DFT (r2SCAN) run on Ge2Ni2Sc (1 0 0) (No. 139), 7.7 Å slab finished: mean distance to the nearest neighbour = 2.391 Å, distance between the film's outermost nuclei = 6.389 Å, shortest distance between two atoms = 2.269 Å
DFT (PBEsol) run on Ca2O3V (No. 71), Cl substitutional on O (site 1 of 2), on 1 of 24 sublattice sites finished: substitution energy = 4.62 eV